Computed values

Calculations on thermal ALD of HfSi on Si-terminated HfSi(210) (setting with b < c < a) by sequential exposure to HfI₄, Si₂Cl₆ and finally H₂ (doses: 10 Pa for 2 s then 100 Pa for 10 s then 100 Pa for 10 s, with 5 s purges) with a mean-field microkinetic model on rev-vdW-DF2 (worse than guessing on published processes) (remark: this model missed its lab check; some by-products' volatility is assumed; whether it grows is reversed if a metal atom can join or leave the film with one halogen; no growth of HfSi; that may be false, as this functional puts deposition too far uphill) yield a net growth per cycle (GPC) of Hf at 100 °C of 0.00 atoms/nm², a net growth per cycle (GPC) of Si at 100 °C of 0.011 atoms/nm², a net growth per cycle (GPC) of Hf at 200 °C of 0.00 atoms/nm², a net growth per cycle (GPC) of Si at 200 °C of 0.00 atoms/nm², a net growth per cycle (GPC) of Hf at 300 °C of 0.00 atoms/nm² and a net growth per cycle (GPC) of Si at 300 °C of 0.00 atoms/nm².
Calculations on thermal ALD of HfN on Hf/N-terminated HfN(100) from HfCpCl3, then NH3, then H2 (doses: 10 Pa for 2 s then 100 Pa for 10 s then 100 Pa for 10 s, with 5 s purges) with a mean-field microkinetic model on optB88-vdW//rev-vdW-DF2 (worse than guessing on published processes) (remark: this model missed its lab check; the model lacks some of a nitride's states, so a lack of growth may be false; growth from the precursor alone may be false; the model has no sink for the precursor's carbon, so any that stays limits growth; no growth of HfN; that may be false, as this functional puts deposition too far uphill) yield a net growth per cycle (GPC) of Hf at 100 °C of 0.00 atoms/nm², a net growth per cycle (GPC) of N at 100 °C of 0.0089 atoms/nm², a net growth per cycle (GPC) of Hf at 200 °C of 0.00 atoms/nm², a net growth per cycle (GPC) of N at 200 °C of 0.00 atoms/nm², a net growth per cycle (GPC) of Hf at 300 °C of 0.00 atoms/nm² and a net growth per cycle (GPC) of N at 300 °C of 0.00 atoms/nm².